Simulation summary

PET-OMat-S (machine-learned potential) predicts that AuCuGaAl (space group F-43m) (remark: without LO-TO splitting) has a highest zone-center phonon frequency of 191 cm-1.

vdW-DF2 gives MgAg2SnSe4 (space group I-42m) ((110) plane strained biaxially by +0.75%) an energy relative to the unstrained cell of 0.605 meV/atom and a mean in-plane stress, positive in tension of 0.446 GPa.

LDA predicts that IrCo2RuSi4 (space group Pmmm) has a density of states within about 0.2 eV of the Fermi level of 0.485 states/eV per atom.

PBEsol+D3(BJ) predicts that C24H15F6O8PTe8 (space group P-1) (remark: doubtful: it includes the strain energy of another functional's geometry) has a formation energy of -0.30 eV/atom.